With DFT-PBEsol, we obtain for oxygen atoms inserted at random interstitial positions in VSi2 (P6222, #180) (c = 3.2/100 per lattice site, FM starting guess) (remark: the interstitials may not be on their most stable site) an electronic density of states at the Fermi energy, N(E_F) of 0.57 states/(eV atom).
With HISS, we obtain for oxygen-vacancy–fluorine complex near the interface of an amorphous ZrO2 film on amorphous Al2O3 (0.1 Å from interface 1 on the amorphous Al2O3 side) (remark: one site in one model; shallow levels aren't counted) a stable charge state q at E_F = E_V (amorphous ZrO2) of 3 e and a thermodynamically stable charge state for E_F at the a-ZrO2 CBM of 0.00 e.
Calculations on the reaction Al(Me-amd)(CH3)* → Al(CH3)* + Me-amd* on Co(0001) (Me-amd: N,N'-dimethylacetamidinate) with rev-vdW-DF2 yield an Al-N separation at the saddle point for the dissociating bond of 2.96 Å, a ν_imag of the transition state (magnitude, slab frozen) of 48 cm-1, a Bader charge on the adsorbate in the transition state (net) of 0.49 e and a ZPE correction to the forward barrier of 0.00 eV.
Calculations on polar o-ZrO2 co-doped on the cation sublattice with La (6.25%) and Nb (6.25%) (epitaxial constraint: polar phase (001), biaxial strain +2%, orientation of lowest energy for this phase, 1 SQS, Zr28La2Nb2O64) with DFT-PBEsol (remark: not checked against measurements) yield a calculated energy gap (counting any defect levels) of 3.18 eV.
With PBEsol ΔSCF on r2SCAN+rVV10 geometries, we obtain for an O atom (in NO; bonded to N) of reacted NO (inserted into a surface Si-Si bond) on H-covered Si(100)-p(2×1) with all dimers doubly occupied (one H per dimer Si) (adsorbed at an areal density of 0.85/nm²) (remark: its lab check passed, but had no case like this; other products may be lower; less sure, as electrons probably drifted into a level that the hole pulls down; about the mean of a spin-split line) a binding energy E_b of the oxygen 1s level with respect to the vacuum level of the surface without adsorbates (calibrated to one measured line) of 534.83 eV.
Calculations on an ordered monolayer of the amine C12H27N (R-NH2 → RNH2*, R = dodecyl) on pristine TiC(100) (4.29 molecules/nm², 2 per cell) with optB88-vdW on rev-vdW-DF2 geometries (remark: this kind of calculation missed its lab check; such changes were mostly too negative; noisy by about 0.05 eV) yield a ΔΦ of -2.29 eV.
Calculations on B on N's site in h-BN (P63/mmc) (net spin 0 μB at charge 0 and 1 μB at charge -1) with HISS (remark: such values missed their lab check) yield a Franck–Condon relaxation energy in charge state 0 after a vertical transition from charge state -1 of 0.42 eV, a Huang–Rhys S of the final charge state 0 after a vertical transition at the geometry of charge state -1 of 8.0, an effective phonon energy ħΩ in charge state 0, along the 0/-1 configuration coordinate of 41 meV, a Franck–Condon relaxation energy in charge state -1 after a vertical transition from charge state 0 of 0.38 eV, a Huang–Rhys S of the final charge state -1 after a vertical transition at the geometry of charge state 0 of 7.5 and an effective phonon energy ħΩ in charge state -1, along the 0/-1 configuration coordinate of 38 meV.
Calculations on the intermediate in the aqueous cleavage of the Si-H bond of Si(SiH3)3-H (a cluster model of silicon) by HF2⁻ (4 further explicit waters, etchant at 1 mol/L, associative path; at this point: adduct) with ωB97M-V/SMD//B3LYP-D4 yield a Wiberg bond index of the Si–H bond to the leaving group of 0.91, an IAO partial charge of the central Si of 0.34 e, a q_IAO(leaving H) of -0.15 e and a Si-F Wiberg bond order (new bond) of 0.25.
Calculations on an O atom (bonded to 1 In, 1 Ga and 1 Zn; to 2 In, 1 Ga and 1 Zn without the defect; 2.65 Å from the defect) at interstitial H (charge -1; as H on metal; nearest metals Ga at 1.6 Å, In at 2.1 Å, In at 2.9 Å, Zn at 3.4 Å and Ga at 3.7 Å) in non-crystalline In–Ga–Zn oxide with [In]:[Ga]:[Zn] = 2:1:3 with DFT-r2SCAN (remark: such values missed their lab check; a learned potential made the glass; usually not the lowest form at this charge; includes a lasting rearrangement of the glass) yield a ¹⁷O QCC (C_Q) of 3.59 MHz and a η_Q of 0.78.
Calculations on Pb-substituted Si3Ge (P-4m2, 1.04% of Si atoms replaced, dopant density 3.8×10²⁰ cm⁻³) (ordered-alloy crystal, periodically repeated neutral dopant, C2v site next to 2 Si and 2 Ge, fixed undoped r2SCAN cell, no spin–orbit coupling) with TASK on r2SCAN geometries (remark: not checked against measurements; another form is close in energy, and other methods may prefer it) yield a free carriers per dopant in the host bands of 0.00.
With HISS, we obtain for H_i defect in amorphous In-Ta oxide, cation ratio In:Ta = 5:1 (site mean) (remark: a learned potential made the glass; not checked against measurements; single trapped electrons weren't searched, and may be lower in hybrids; some of its traps are shallow in r2SCAN, and may ionise in a larger cell) an E_c − ε(+/−) of -0.25 eV and an E_C − ε(+1/-1) after any downhill hop in each charge state of -0.28 eV.
Calculations on the third transition state in the aqueous cleavage of the Si-Si bond of Si(SiH3)(OH)2-SiH3 (a cluster model of silicon) by F⁻ (no further explicit waters, etchant at 1 mol/L, associative path; at this point: H transfer) with B3LYP-D4/C-PCM yield a Si–Si(leaving group) distance of 4.072 Å and a magnitude of the imaginary vibrational frequency of 994 cm-1.
With r2SCAN+rVV10 on r2SCAN geometries, we obtain for an added Mo atom in a-CaMgSi2O6 (charge state q = +2, electron chemical potential at midgap, average over the cells' most stable sites) (remark: not checked against measurements; a learned potential made the glass) a dissolution energy relative to bulk Mo of 1.86 eV and a dissolution energy with respect to a free Mo atom of -4.13 eV.
Calculations on Al(CH3CH(CH2)CH3)3Cl adsorbed on Al/Cu-terminated θ-CuAl2(101) with r2SCAN+rVV10//rev-vdW-DF2 (remark: the same calculation in rev-vdW-DF2 missed its lab check) yield a formation energy referenced to solid Al and gas-phase CH4, HCl and H2 of 6.13 eV.
Calculations on the reaction SiH3CH3* → CH3* + SiH3* on Ru/Si-terminated CsCl-type RuSi(110) precovered with 6.2 CO per nm² (supercell area of 0.97 nm²) with rev-vdW-DF2 (remark: not checked against measurements; it may split as it lands; the surface itself rearranges) yield a ΔE_r (each adsorbed species calculated separately) of 0.20 eV.
With BEEF-vdW on rev-vdW-DF2 geometries, we obtain for an ordered monolayer of the phosphonic acid C7H9O3P (R-PO(OH)2 → RPO3H* + H*, R = benzyl, H* on a surface anion) on rutile TiO2, clean (110) surface (remark: not checked against measurements; sensitive to the slab's thickness; a small difference, which magnifies errors; at one density or more, protons moved, so the layer isn't quite the equation's product) a differential reaction energy per molecule from 2.61 to 3.49 molecules/nm² (negative = favorable) of -1.2 eV.
With DD-RSH-CAM, we obtain for a Ru-on-Ce substitution in ceria (CeO2) (Fm-3m, #225) a nearest-neighbor Ru-O distance (charge state +4) of 1.67 Å, an off-centre displacement of the Ru atom at charge +4 of 0.02 Å, a nearest-neighbor Ru-O distance (charge state +3) of 1.72 Å, an off-centre displacement of the Ru atom at charge +3 of 0.22 Å, a nearest-neighbor Ru-O distance (charge state +2) of 1.78 Å and an off-centre displacement of the Ru atom at charge +2 of 0.25 Å.
Calculations on lithium impurity atoms dissolved in NbSi2 (P6222, #180) (chemical potentials bounded by the elemental phases or spontaneous vacancy formation, competing compounds not considered) with DFT-r2SCAN (remark: not checked against measurements) yield an activation energy for interstitial diffusion at equilibrium under Nb-rich conditions, referenced to the most stable site of 3.13 eV and an activation energy for interstitial diffusion at equilibrium under Si-rich conditions, referenced to the most stable site of 2.42 eV.
With DFT-r2SCAN, we obtain for polar o-HfO2 with 6.25% of the cations replaced by Nd and 1.56% of the O sites left vacant as compensation (film orientation (001), biaxial strain -2%, one Hf30Nd2O63 SQS, switching path: uniform, via tetragonal) (remark: not checked against measurements; the tetragonal structure is distorted) a polarization reversal barrier of 71.8 meV per formula unit, a ΔE between final and initial polarization states, E_final − E_initial, with dopants kept on their original sites of 39.9 meV per formula unit and a P_sp (half the switching charge along c) of 52.3 μC/cm2.
Calculations on tetragonal P42/nmc ZrO2 with Sc substituting 6.25% of the cation sites and H substituting 3.12% of the anion sites (relaxed lattice parameters and positions (zero stress), one Zr30Sc2O62H2 SQS, no configurational averaging) with DFT-r2SCAN (remark: the same calculation in r2SCAN+rVV10 missed its lab check) yield a relative energy with respect to the ferroelectric Pca2_1 phase of 27.5 meV per formula unit.
With HSE06-D3//r2SCAN+rVV10, we obtain for ZrCl4 adsorbed on bare tetragonal SrTiO3(001), TiO2-ended (coverage 0.83 per nm², intact) (remark: not checked against measurements; the real surface's reconstruction is left out) an electronic adsorption energy ΔE_ads, exothermic negative of -5.91 eV.
Calculations on an O atom (neighbours Zn at 2.01 Å (which has 4 O), Zn at 2.01 Å (4 O), Zn at 2.02 Å (4 O), Zn at 2.06 Å (4 O)) in amorphous GaZnO_x (Ga/Zn = 1/5) (melt-quench model no. 4, without defects, 1 eV smearing, energy calibration from the experimental ZnO peak position) with r2SCAN with half a core hole (remark: not checked against measurements; a learned potential made the glass) yield an O K-edge XAS peak cross-section (1st of 4 peaks) of 1.23 Mb, a σ_peak (O K-edge, 2nd of 4 peaks) of 1.20 Mb, a maximum cross-section of the 3rd of 4 peaks in the O K-edge absorption spectrum of 0.51 Mb and an oxygen K-edge X-ray absorption cross section at peak 4 of 4 of 0.41 Mb.
With r2SCAN with HSE06 band edges, we obtain for a Si-on-S substitution in Zn4SeS3 (P-43m, #215) (ordered alloy) (remark: an unsure finite-size correction; the host's gap may be too narrow) an ε(4+/2+) − E_v of 0.52 eV and an E_c − ε(4+/2+) of 2.51 eV.
Calculations on the P–vacancy pair in Ge (M_tot = 1 μ_B at q = 0, M_tot = 0 μ_B at q = -1) with HISS (remark: the spin is unsure; a lower electronic state was found; such values missed their lab check) yield an E_em^vert (e⁻ capture, initial q = 0) of 0.42 eV, an optical ionization energy (vertical) for electron detrapping from charge -1 of 0.87 eV, a vertical photoluminescence energy for hole capture at charge -1 of 0.20 eV and a Franck-Condon photoionization energy for hole release from charge 0 of 0.64 eV.
With r2SCAN on HSE06 geometries, we obtain for a Se-on-Si substitution in zinc-blende SiGe (F-43m, #216) (an ordered alloy, charge +1, spin 1/2, about Td symmetry, nucleus: Ge with 4 Si at 2.40 Å, 3.93 Å from the atom with the most spin, mean of 12 alike) a spin-up minus spin-down electron count in the atom's Voronoi cell of 0.003 electrons.
With transition-state theory on HSE06-D3(BJ)//r2SCAN+rVV10, we obtain for the ligand transfer F* + B(CH3)3 → CH3* + BF(CH3)2, which hands CH3 to a top Al atom (originally bonded to 2 O and 2 F) on amorphous Al2O3 with 7.2 F per nm² (1.11 nm² cell) (remark: r2SCAN+rVV10 missed its lab check on barriers; one patch of a glass that a learned potential made; the products lie above the transition state; the surface is metastable, as it has a lower form) a log10 of the reaction rate per free site (s⁻¹) from the gas at 1 Torr and 150 °C of -3.2, a log10 of the reaction rate per free site (s⁻¹) from the gas at 1 Torr and 250 °C of -2.7, a log10 of the reaction rate per free site (s⁻¹) from the gas at 1 Torr and 350 °C of -2.3, a log10(k/s⁻¹) from the adsorbed state at 150 °C of 3.3, a log10(k/s⁻¹) from the adsorbed state at 250 °C of 4.8 and a log10(k/s⁻¹) from the adsorbed state at 350 °C of 5.8.
With RPBE at r2SCAN's lattice, we obtain for a pair made of a N-on-O substitution and a N-on-O substitution in MgO (C2v-symmetric defect, net charge +4) a N–N bond length at the defect of 1.147 Å.
Calculations on a pair made of a Ca-on-Ga substitution and a Li-on-Ga substitution in beta-Ga2O3 (C2/m, #12) (charge -2, spin 1/2, on the Ga site with 4 O at a mean 1.84 Å and the Ga site with 6 O at a mean 2.00 Å, about C1 symmetry, nucleus: Li with 4 O at 1.84 to 1.95 Å, part of the defect, 1.95 Å from the atom with the most spin) with r2SCAN on HSE06 geometries yield a ⁷Li Fermi contact coupling A_iso of -3.46 MHz, a ⁷Li dipolar hyperfine coupling T (A∥ = a_iso + 2T) of 3.03 MHz, a quadrupole coupling constant χ(⁷Li) of -0.17 MHz and a spin-up minus spin-down electron count in the atom's Voronoi cell of -0.001 electrons.
Calculations on a Co-on-In substitution in bixbyite In2O3 (In site in a shell of 6 O, mean radius 2.18 Å, charge states +1 and 0 with net moments of 1 μB and 2 μB respectively, the 0 state being metastable) with r2SCAN + one-dimensional multiphonon theory with HSE06 coupling (remark: a lower electronic state was found; the host also self-traps holes; from an extrapolated curve; such values missed their lab check badly, and real capture can be far faster) yield a hole-capture cross section of the 0 charge state at 300 K, direct multiphonon process of 1.2e-15 cm².
With r2SCAN+rVV10 with HSE06 band edges, we obtain for Au in an interstitial position in alpha-As2Te3 (μ_Au = 0 eV referenced to elemental Au) (remark: a lower state may be missing; not checked against measurements) a defect formation energy at the valence band maximum (q = +3) of 0.55 eV, a defect formation energy at the valence band maximum (q = +1) of 0.42 eV and a defect formation energy at the valence band maximum (q = 0) of 1.18 eV.
Calculations on the reaction Ru(EtCp)2* → Ru(cyclo[C(CHCH3)CHCHCHCH])(EtCp)* + H* on Al-terminated RuAl(100) precovered with 13.6 H per nm² (supercell area of 1.61 nm²) with optB88-vdW//rev-vdW-DF2 (remark: the same calculation in rev-vdW-DF2 missed its lab check on clean surfaces' barriers) yield an E_a from the adsorbed reactant of 1.02 eV.
With DFT-HSE06, we obtain for interstitial O near the interface of amorphous Al2O3 on amorphous InGaZnO4 (6.0 Å into the amorphous InGaZnO4 from interface 2, bonded to 2 O at charge +2, bonded to 1 Ga + 3 In + 1 Zn at charge -2) (remark: one site in one model) a total spin magnetic moment (q = +2) of 0.00 Bohr magnetons, a nearest-neighbor distance of the O atom, to O, charge state +2 of 1.412 Å and a Q(O) from IAO analysis, charge state +2 of -0.04 e.